Calculated properties

PBEsol+D3 predicts that rhombohedral InSbSe2Te (space group R3m, #160) (with the lattice vectors of BiSbSe2Te) has a lowest optical phonon at the zone centre (negative if imaginary) of 47.15 cm⁻¹. LDA gives trigonal SnSi3 (space group P3m1, #156) a lowest optical phonon at the zone centre (negative if imaginary) of 66.30 cm⁻¹. PET-OMat-S (machine-learned potential) gives fluorite-type CoSi2 (space group Fm-3m) (+2% biaxial strain in the (001) plane) a lowest optical phonon at the zone centre (negative if imaginary) of 286.2 cm⁻¹. SevenNet-l3i5 (machine-learned potential) gives ScIn2AlO6 (space group R3) a lowest optical phonon at the zone centre (negative if imaginary) of 152.8 cm⁻¹. PET-OMAD-S+D3(BJ) (machine-learned potential) predicts that tetragonal MgScSe2I (space group I-4m2, #119) (at 4.5 GPa) has a lowest optical phonon at the zone centre (negative if imaginary) of -39.99 cm⁻¹. PBE gives CdZnTe2 (space group P3m1) (-1% uniaxial strain along [11-20]) a lowest optical phonon at the zone centre (negative if imaginary) of 30.76 cm⁻¹. PET-OMat-S (machine-learned potential) gives trigonal lanthanum oxyselenide (space group P-3m1, #164) ((0001) biaxial strain, ε = -1%) a lowest optical phonon at the zone centre (negative if imaginary) of 98.26 cm⁻¹. PBEsol predicts that CuPt-ordered GaAlAs2 (under uniaxial strain of -3% in the [0001] direction) has a lowest optical phonon at the zone centre (negative if imaginary) of 58.35 cm⁻¹. revPBE gives wurtzite gallium arsenide a lowest optical phonon at the zone centre (negative if imaginary) of 61.42 cm⁻¹. SevenNet-l3i5 (machine-learned potential) gives tetragonal Ba3ZrSn2O9 (space group P4/mmm, #123) a lowest optical phonon at the zone centre (negative if imaginary) of 72.24 cm⁻¹. vdW-DF gives rhombohedral Mg2AsI (space group R3m, #160) a lowest optical phonon at the zone centre (negative if imaginary) of 32.50 cm⁻¹. PET-OMAD-S (machine-learned potential) predicts that orthorhombic ZrMo2TiSi4 (space group Pmm2, #25) has a lowest optical phonon at the zone centre (negative if imaginary) of 25.47 cm⁻¹. PET-OMat-S (machine-learned potential) gives trigonal zinc silicon nitride (space group P3m1, #156) a lowest optical phonon at the zone centre (negative if imaginary) of 169.8 cm⁻¹. PET-OMat-S (machine-learned potential) gives trigonal Al2CS (space group P3m1, #156) a lowest optical phonon at the zone centre (negative if imaginary) of 150.8 cm⁻¹. rev-vdW-DF2 predicts that ZnCl2 (space group R-3m) (on the lattice of NiCl2) has a lowest optical phonon at the zone centre (negative if imaginary) of 131.2 cm⁻¹. PBEsol predicts that theta-CuGa2 (space group P4/mmm) (-2.25% biaxial strain in the (001) plane) has a lowest optical phonon at the zone centre (negative if imaginary) of 71.55 cm⁻¹. rev-vdW-DF2 predicts that Ga3AlAs4 (space group I-42m) (+1.5% biaxial strain in the (100) plane) has a lowest optical phonon at the zone centre (negative if imaginary) of 56.78 cm⁻¹. SevenNet-l3i5 (machine-learned potential) predicts that hexagonal IrCu (space group P63/mmc, #194) has a lowest optical phonon at the zone centre (negative if imaginary) of 45.72 cm⁻¹. PBE gives tetragonal PdCoSi2 (space group P4/mmm, #123) a lowest optical phonon at the zone centre (negative if imaginary) of 51.10 cm⁻¹. PET-OMat-S (machine-learned potential) predicts that Ni2In3 (space group P-3m1) (+2% biaxial strain in the (0001) plane, other dimensions held) has a lowest optical phonon at the zone centre (negative if imaginary) of 91.96 cm⁻¹. LDA gives a sheet of Bi2S3 (+2% biaxial strain in its plane) a lowest optical phonon at the zone centre (negative if imaginary) of 31.87 cm⁻¹. PBE gives trigonal tin dioxide (space group P3221, #154) a lowest optical phonon at the zone centre (negative if imaginary) of 95.04 cm⁻¹. PET-OMat-S (machine-learned potential) predicts that TlInAsCl (space group Fmmm) has a lowest optical phonon at the zone centre (negative if imaginary) of 22.68 cm⁻¹. PBEsol gives gallium-I (under uniaxial strain of -1.6% in the [010] direction) a lowest optical phonon at the zone centre (negative if imaginary) of 72.63 cm⁻¹. r²SCAN predicts that rhombohedral lithium indium telluride (space group R3m, #160) has a lowest optical phonon at the zone centre (negative if imaginary) of 32.25 cm⁻¹. PBE+D3(BJ) predicts that rhombohedral AsSbSTe2 (space group R3m, #160) (at 4 GPa) has a lowest optical phonon at the zone centre (negative if imaginary) of 57.87 cm⁻¹. PET-OMat-S (machine-learned potential) predicts that monoclinic Mg4CdNiO6 (space group P2/m, #10) has a lowest optical phonon at the zone centre (negative if imaginary) of 125.8 cm⁻¹. r²SCAN predicts that trigonal magnesium phosphide (space group P-3m1, #164) has a lowest optical phonon at the zone centre (negative if imaginary) of 148.2 cm⁻¹, a mean electronic relative permittivity of 7.830 and a long-wavelength refractive index (mean over directions) of 2.798. PET-OMAD-S (machine-learned potential) gives monoclinic In5P2AsN2 (space group Cm, #8) a lowest optical phonon at the zone centre (negative if imaginary) of 49.94 cm⁻¹. PET-OMat-S (machine-learned potential) predicts that K2ClBr (space group R-3m) (+0.75% biaxial strain in the (0001) plane) has a lowest optical phonon at the zone centre (negative if imaginary) of 76.86 cm⁻¹. MACE-MPA-0 (machine-learned potential) gives monoclinic CuAuSn6Bi2 (space group C2, #5) a lowest optical phonon at the zone centre (negative if imaginary) of 25.05 cm⁻¹. PBE gives γ-molybdenum monocarbide (at 9 GPa) a lowest optical phonon at the zone centre (negative if imaginary) of 548.5 cm⁻¹.